Q: What does r2SCAN ΔSCF on r2SCAN+rVV10 geometries give for a surface Mo atom (bonded to 10 Mo, and to Cl and Hf of the adsorbate; 0.1 Å above the adsorbate-free surface's top heavy atom; one of 4 alike) beside intact adsorbed HfCl4 on bare Mo(110) (coverage 0.89 per nm²) (remark: its lab check passed, but had no case like this)?
A: The Mo 3d5/2 binding energy (referenced to the Fermi level, calibrated to one measured line) is 227.76 eV, the Mo 3d5/2 binding energy shift relative to the substrate peak is -0.13 eV, the Mo 3d5/2 BE shift from the substrate line (initial-state part only) is -0.06 eV and the final-state term of ΔE$_{B}$(Mo 3d5/2) relative to the substrate peak is -0.07 eV.